DFT results

Mg2AgInSe4 (I-42m, tetragonal); HSE06 hybrid DFT; calculated VBM–CBM gap 2.19 eV
Ba2CaMgC4O12 (Pm, monoclinic); HSE06 hybrid DFT (remark: doubtful: it includes the strain energy of another functional's geometry); formation energy per atom -2.30 eV/atom
MgLaCu2 (Fm-3m, cubic); DFT (PBEsol); ρ 6.141 g/cm3; mean nearest-neighbour (NN) spacing 2.943 Å; cell length a 6.797 Å; average La-site bond length (8 nearest neighbors) 2.943 Å
In2GaP2As (I-4m2), +1.5% biaxial strain in the (001) plane; r²SCAN50; calculated lowest direct band-gap energy E_dir 3.251 eV
Pt7Ni2 (P-31m, trigonal), at 5 GPa; r2SCAN meta-GGA (remark: doubtful); degree of spin polarisation around EF -28.64 %
YIrInGa4 (P4/mmm, tetragonal); DFT-LDA; electronic DOS in a window of about ±0.2 eV centered on the Fermi energy 0.286 states/eV per atom
Ca2AsP7 (P1, triclinic); PBEsol+SOC; calculated VBM–CBM gap 0.23 eV
Al2GaB2P5 (Cm, monoclinic); PET-OMAD-S (machine-learned potential); frequency of the lowest Γ-point optical mode (negative values denote imaginary frequencies) 97.47 1/cm
Zr2TaNbGe2 (Immm, orthorhombic), -1.5% biaxial strain in the (001) plane; DFT (PBEsol); calculated VBM–CBM gap 0.00 eV
Sr2MgBN3 (P4/mmm, tetragonal); r2SCAN meta-GGA (remark: without LO-TO splitting); highest Γ-point phonon frequency 1764 1/cm
RhCu3 (Pmmm, orthorhombic), on the lattice of AuCu3; HSE06 hybrid DFT; degree of spin polarisation around EF -36.20 %; maximum local spin moment 0.941 μB
MgMoSe4 (C2/c), +3% biaxial strain in the (010) plane, other dimensions held; HSE03; calculated VBM–CBM gap 0.36 eV